Simulation summary

formula  symmetry  functional  remark  net magnetic moment μ [Bohr magnetons per atom]
Ti11VSi6  P-31m  r2SCAN  the magnetic order is undecided  0.0
Ba4Bi2Te  I-42d, tetragonal  r2SCAN+rVV10  -  0.0
B3Hf3Sn2  P-6m2, hexagonal  r2SCAN  -  0.0
CsHf8N16Zr4  R-3m, rhombohedral  r2SCAN  -  0.0
NaBaLaWO6  Pnnn  r2SCAN  -  0.0
Cs3Nb8O12  I4/mmm, tetragonal  r2SCAN  the magnetic order is undecided  0.0
In4SSe5  Imm2, orthorhombic  r2SCAN+rVV10  -  0.0
Ag2BeSiTe4  I-4, tetragonal  r2SCAN+rVV10  -  0.0
Ca2CuS4Y  Pnma, orthorhombic  r2SCAN  -  0.0
ErKTe2  R-3m, rhombohedral  r2SCAN+rVV10  4f moments left out  0.0
Cs3Ir4P4  I4/mmm  r2SCAN+rVV10  -  0.0
Ba2CuPt4Sb3  P-4m2, tetragonal  r2SCAN  -  0.0
Mo2CoGa3  P4132  r2SCAN  the magnetic order is undecided  0.0
BaCu2S3SeSn  Ama2, orthorhombic  r2SCAN  -  0.0
Ni2ReTe6  P-31m, trigonal  LDA  -  0.0
SiSe2  C2/c  r2SCAN+D4  -  0.0
Cu6S2Se  P4_12_12, tetragonal  r2SCAN  -  0.0
BiInO6Sr2  P2_1/c, monoclinic  r2SCAN  -  0.0
GeSi8  I4_1/amd, tetragonal  r2SCAN  -  0.0
Zr4O3  R-3m  PBEsol  -  0.0
Cl2NSc2  P-3m1, trigonal  r2SCAN+rVV10  -  0.0
C5HfScW3  P3m1, trigonal  r2SCAN  -  0.0
nickel chromate  Cmcm, orthorhombic  r2SCAN+rVV10  -  0.0
Rb3GdSc2O6  C2/m  HSE06  the magnetic order is undecided  0.6
CsS3Se2Ta3Te  Amm2, orthorhombic  r2SCAN  -  0.0
Al3CN3Si  Cmc2_1, orthorhombic  r2SCAN  -  0.0
rubidium metatitanate  C2/c, monoclinic  r2SCAN  -  0.0
Be8InMg7S16  P1, triclinic  r2SCANh  -  0.0
Cd2CuS4Tl  Pmn2_1, orthorhombic  r2SCAN+rVV10  -  0.0
Cs2O4SiSr  P2_1/m, monoclinic  r2SCAN  -  0.0
Ba4Sc2Ti2O11  P4/mmm  r2SCAN  -  0.0
TlCd2O2(BO3)  Pbam  r2SCAN  -  0.0